Computed values

Crystal, Space group, Functional, Result
Pd₂ZrTe₃, "P2₁/m, #11", r2SCAN+rVV10, principal EFG component Vzz at the Zr site -2.52 ×10²¹ V/m²; asymmetry parameter η of the Zr EFG tensor 0.98; size of the Zr NMR quadrupolar coupling CQ 10.7 MHz; highest zero-field quadrupole resonance frequency of the Zr nuclei 2.85 MHz
CaRhPtGe₂, "I4̄m2, #119", r²SCAN, principal EFG component Vzz at the Ge site 2.83 ×10²¹ V/m²; asymmetry parameter η of the Ge EFG tensor 0.97; size of the Ge NMR quadrupolar coupling CQ 13.4 MHz; highest zero-field quadrupole resonance frequency of the Ge nuclei 2.06 MHz
AgGa2Al9, P4/mmm, r²SCAN, principal EFG component Vzz at the Ag site -1.27 ×10²¹ V/m²; asymmetry parameter η of the Ag EFG tensor 0.00; principal EFG component Vzz at the Ga site -1.09 ×10²¹ V/m²; asymmetry parameter η of the Ga EFG tensor 0.00; size of the Ga NMR quadrupolar coupling CQ 4.49 MHz; highest zero-field quadrupole resonance frequency of the Ga nuclei 2.25 MHz
BaSbO₃, "R3̄, #148", r²SCAN, principal EFG component Vzz at the Ba site 1.32 ×10²¹ V/m²; asymmetry parameter η of the Ba EFG tensor 0.00; size of the Ba NMR quadrupolar coupling CQ 7.53 MHz; highest zero-field quadrupole resonance frequency of the Ba nuclei 3.76 MHz; principal EFG component Vzz at the O site 9.98 ×10²¹ V/m²; asymmetry parameter η of the O EFG tensor 0.02
AgFeV₂O₇, "P1̄, #2", r2SCAN+U, principal EFG component Vzz at the Ag site -11.0 ×10²¹ V/m²; asymmetry parameter η of the Ag EFG tensor 0.37; principal EFG component Vzz at the Fe site 0.62 ×10²¹ V/m²; asymmetry parameter η of the Fe EFG tensor 0.57
Sr₂AlRhO₆, "Fm3̄m, #225", r²SCAN, principal EFG component Vzz at the Al site -0.02 ×10²¹ V/m²; principal EFG component Vzz at the O site 9.49 ×10²¹ V/m²; asymmetry parameter η of the O EFG tensor 0.01; size of the O NMR quadrupolar coupling CQ 5.88 MHz; highest zero-field quadrupole resonance frequency of the O nuclei 1.76 MHz
Sc₃HfZr₄N₈, "R3̄m, #166", r²SCAN, principal EFG component Vzz at the Sc site 0.24 ×10²¹ V/m²; asymmetry parameter η of the Sc EFG tensor 0.11; size of the Sc NMR quadrupolar coupling CQ 1.25 MHz; highest zero-field quadrupole resonance frequency of the Sc nuclei 0.268 MHz; principal EFG component Vzz at the Hf site 1.59 ×10²¹ V/m²; asymmetry parameter η of the Hf EFG tensor 0.00
NaAgRhF6, P42nm, r²SCAN, principal EFG component Vzz at the Rh site -10.7 ×10²¹ V/m²; asymmetry parameter η of the Rh EFG tensor 0.85
CaAuGe, "Imm2, #44", r²SCAN, principal EFG component Vzz at the Ge site 7.63 ×10²¹ V/m²; asymmetry parameter η of the Ge EFG tensor 0.05; size of the Ge NMR quadrupolar coupling CQ 36.2 MHz; highest zero-field quadrupole resonance frequency of the Ge nuclei 6.03 MHz
Ti₂AlO, "P6₃/mmc, #194", r²SCAN, principal EFG component Vzz at the Ti site 1.15 ×10²¹ V/m²; asymmetry parameter η of the Ti EFG tensor 0.00; size of the Ti NMR quadrupolar coupling CQ 6.85 MHz; highest zero-field quadrupole resonance frequency of the Ti nuclei 1.47 MHz; principal EFG component Vzz at the Al site -3.66 ×10²¹ V/m²; asymmetry parameter η of the Al EFG tensor 0.00
La₃Cu₂Ga₄, "C2/m, #12", r²SCAN, principal EFG component Vzz at the Cu site 3.70 ×10²¹ V/m²; asymmetry parameter η of the Cu EFG tensor 0.07; size of the Cu NMR quadrupolar coupling CQ 19.7 MHz; highest zero-field quadrupole resonance frequency of the Cu nuclei 9.86 MHz
C-type neodymium sesquioxide, -, r²SCAN, principal EFG component Vzz at the O site 1.25 ×10²¹ V/m²; asymmetry parameter η of the O EFG tensor 0.80; size of the O NMR quadrupolar coupling CQ 0.771 MHz; highest zero-field quadrupole resonance frequency of the O nuclei 0.211 MHz